Computed values

Q: What does r2SCAN meta-GGA give for RbU₂O₆ (space group Cmcm)?
A: The magnetic moment is 0.00 μB per atom.